* Mn2FeCo2Ni7 (space group Pm): MACE-MPA-0 (machine-learned potential) transverse speed of sound in a polycrystal 3.406 km/s, elastic Debye temperature 502.8 K
* NaLiNb2O6 (space group R3): PBEsol energy of formation -2.62 eV/atom
* monoclinic Hf3SSe5 (space group Cm, monoclinic), atomically thin sheet, 3L: PBE (remark: doubtful) ionization energy 5.84 eV
* FeGaF5 (space group C2/m): PBE largest spin moment on one atom 3.658 μB
* rhombohedral InAlNSb (space group R3m, rhombohedral): PET-MAD-S 1.6 (machine-learned potential) (remark: without LO-TO splitting) top optical phonon 683 cm-1
* Nb3V3As2 (space group R32): PBEsol density 8.227 g/cm³, mean distance to the nearest neighbour 2.508 Å, lattice constant a 6.929 Å, lattice constant c 8.467 Å, mean distance from V to its 14 nearest neighbours 2.841 Å, mean distance from Nb to its 14 nearest neighbours 2.849 Å
* beta-tin monotelluride(001), 12.6 Å slab: PBEsol mean distance to the nearest neighbour 2.968 Å, distance between the film's outermost nuclei 9.446 Å, shortest distance between two atoms 2.952 Å
* vacancy-ordered double perovskite rubidium hexachlorotitanate(IV), (111) face, 5.9 Å slab: PBE surface energy 0.06 J/m2
* galena (lead sulphide) (space group Fm-3m, cubic), neutral S antisite on the Pb site (S_Pb), 32-atom host supercell, S-rich regime: LDA (remark: doubtful) defect formation energy 1.51 eV
* SrHBr (space group P4/nmm): PBE calculated smallest direct gap 3.761 eV
* rhombohedral CoAl3 (space group R-3m, rhombohedral): PBEsol volume 14.0 Å³/atom
* orthorhombic Au2CuSn3 (space group Cmc21, orthorhombic): LDA energy of formation -0.16 eV/atom
* monoclinic CdHgZn2Se2S2 (space group Pm, monoclinic), Hg-site Li (Li_Hg), substitution level 1/4: PBEsol substitution energy -1.22 eV
* tetragonal ordered RbCl0.5I0.5 (space group P4/mmm, tetragonal), Cl-site Te (Te_Cl), substitution level 1/8: LDA (remark: doubtful: it includes the strain energy of another functional's geometry) substitution energy 3.68 eV
* triclinic In12P6As3BiSb2 (space group P1, triclinic): PET-OMat-S (machine-learned potential) bulk modulus 46 GPa
* monoclinic ordered Sn0.2Ge0.8 (space group C2/m, monoclinic): GFN1-xTB (tight binding) volume 25.7 Å³/atom